First-principles data

Task: estimate the DFT (r2SCAN) result for the neutral point defect V_Ta in P1 Ru1 Ta1 in Pnma, orthorhombic (24-atom supercell).
Answer: density of electronic states g(E) within roughly 0.4 eV on either side of the Fermi level 0.462 states/eV per atom